HSE06-D3(BJ)//r2SCAN+rVV10 predicts that the reaction Cl* + Hf(MeCp)2Me(OMe) → OMe* + Hf(MeCp)2MeCl (Hf(MeCp)2Me(OMe) = methoxo(methyl)bis(methylcyclopentadienyl)hafnium) on chlorinated m-HfO$_{2}$(-111) (2.3 terminal Cl/nm², 6.9 bridging Cl/nm²) (1.31 nm² cell) (remark: r2SCAN+rVV10 missed its lab check on barriers; includes the strain of a crowded layer) has an activation barrier (from the adsorbed state) of 2.01 eV and a transition-state energy (relative to the separated reactants) of 1.06 eV.